Calculated properties

Crystal, Space group, Case, Functional, Result
AgAlSeTe, Cc, biaxially strained by -2.4% in the (001) plane, GGA-PBE, first-shell Ag bond distance (max.) 2.778 Å; out-of-plane strain normal to (001) 3.208 %
Ag2HfMoF12, Cmmm, external pressure of 3 GPa, rev-vdW-DF2, first-shell Ag bond distance (max.) 2.239 Å; volumetric strain -11.53 %